Calculations on monoclinic MnPtSbO₆ (C2/c) (for T = 600 K) with r2SCAN+U yield a phonon frequency at 50% of cumulative κ_lat (grain size 100 nm) of 95 1/cm and a phonon frequency at 90% of cumulative κ_lat (grain size 100 nm) of 246 1/cm.